Sn7Si in P3m1, +0.75% biaxial strain in the (0001) plane by r2SCAN meta-GGA → strain normal to the (0001) plane -0.317 %
hexagonal NiTe, +1% biaxial strain in the (0001) plane by DFT (PBEsol) → strain normal to the (0001) plane -0.891 %